RPBE//rev-vdW-DF2 run on *HCN → *CH + *N on t-MoSi₂(112) (tetragonal phase, Si-terminated) (remark: not checked against measurements; the surface itself rearranges) finished: ΔE_r (each adsorbed species calculated separately) = -0.85 eV
optB88-vdW//r²SCAN+rVV10 run on clean (110) surface of molybdenum, reaction AcOH → C2H3O2* + H* (by C-H scission; AcOH = acetic acid), 1.12 nm² cell (remark: not checked against measurements) finished: reaction energy with the products still adsorbed and the surface annealed, referenced to the separated reactants = -1.83 eV